Simulation summary

r2SCAN+rVV10 on r2SCAN geometries predicts that cleavage on the (100) plane of MgAl2O4 (Fd-3m) (spinel structure, cut between atomic planes 0.90 Å apart, with O outermost on one side and Mg on the other) (remark: not checked against measurements) has a peak cohesive stress in unrelaxed cleavage, approximated by the stress at r2SCAN's peak-stress opening of 34.2 GPa.

PBEsol on rescaled r2SCAN geometries gives cleavage on the (100) plane of BeTe (F-43m) (cut between atomic planes 1.42 Å apart, with Be outermost on one side and Te on the other) (remark: not checked against measurements) a peak cohesive stress in unrelaxed cleavage, approximated by the stress at r2SCAN's peak-stress opening of 22.7 GPa.

r2SCAN+rVV10 on r2SCAN geometries gives cleavage on the (10-10) plane of SiO2 (P3121) (α-quartz structure, cut between atomic planes 0.61 Å apart, with Si outermost on one side and O on the other) (remark: not checked against measurements) a peak cohesive stress in unrelaxed cleavage, approximated by the stress at r2SCAN's peak-stress opening of 58.6 GPa.